Computed values

| Crystal | Space group | Case | Method | Calculated lowest direct bandgap [eV] |
|---|---|---|---|---|
| C4H10N2O2 | Pnma, No. 62 | biaxially strained by -0.8% in the (100) plane | r2SCAN+D4 | 4.859 |
| PtS2 | P63mc, No. 186 | - | rev-vdW-DF2 | 0.951 |